Computed values

crystal	space group	system	theory	remark	result	lab value
CTe2	Pbcn	-1.6% biaxial strain in the (001) plane	HSE06+D3	-	lattice parameter along the a axis 6.522 Å; b 8.433 Å; lattice parameter c 8.251 Å; mass density 3.911 g/cm3; average nearest-neighbor distance 1.896 Å; d_min(C–first shell) 1.896 Å	-
La2Bi4O8BrCl	I4/mmm	-	M06-SX	-	calculated lowest direct bandgap 3.147 eV	-
La2OsRhSi4	Amm2	-2% [100] uniaxial strain	PET-OMAD-S (machine-learned potential)	-	volume per atom 18.4 Å^3/atom	-
TaAlRu	Pmma	-	r2SCAN	-	E_form -0.35 eV/atom	-
dimorphite (tetraarsenic trisulfide)	Pnma	pressure: 1.5 GPa	PBE0	-	calculated E_gap 3.23 eV	-
NiAu2	Cmmm	atomic ordering with Amm2 symmetry	r2SCAN	doubtful	DOS near E_F (about ±0.4 eV) 1.185 states/eV per atom	-
CaPS3	R-3	-	rev-vdW-DF2	-	m_e* 0.94 m_e	-
anti-CdI2-type ditantalum carbide	-	(11-20)-plane biaxial strain: +1.5%	PBEsol	-	DOS near E_F (about ±0.2 eV) 0.241 states/eV per atom; E_strained − E_unstrained 9.867 meV atom⁻¹; average in-plane stress (tensile positive) 7.832 GPa	-
TaTiNbW4Cr	R-3m	ordered R-3m structure with 100% unlike-atom pairs	OFR2	doubtful: it includes the strain energy of another functional's geometry	total-energy difference E − E(ordered R3m) -0.453 meV atom⁻¹	-
Mn3Ga	Pmm2	pressure: 4 GPa	PBEsol+DMFT	-	calculated E_gap 0.00 eV	Mn3Ga (tetragonal DO22, I4/mmm) at ambient pressure: band gap 0 eV (a metal, no gap)
YIn4	P2_1/m	-	r2SCAN	without LO-TO splitting	highest-frequency Γ mode without LO–TO splitting 158 1/cm	-
C7H7ClO4	P-1	-	LDA	-	calculated lowest direct bandgap 2.775 eV	-